First-principles data

crystal; system; method; VIE [eV]; adiabatic ionisation potential (AIP) [eV]
gaseous CF2; name: difluorocarbene; PBE0-D3(BJ)//ωB97X-D3(BJ); 12.01; 11.13